Simulation summary

Formula, Symmetry, Case, Theory, "Activation energy for fluorine migration by the vacancy mechanism along the most favourable path, from a machine-learned interatomic potential [eV]"
SrSbF5, "Pbcm, orthorhombic", "ion: F, by: vacancy, directions: 1", a learned potential (on structures that it relaxed and DFT didn't), 0.26